We ran DFT-r2SCAN on F23 Hg6 Na3 Sn4 (P1, No. 1) and found that its E_f is -2.33 eV per atom.

When Al2 Re1 Tc1 Th2 (C2/m, No. 12) is calculated with r²SCAN+rVV10, the min. optical phonon freq. (Γ point) is -53 cm⁻¹ and the maximum phonon frequency ω_max at the Gamma point (no NAC) is 333 cm⁻¹.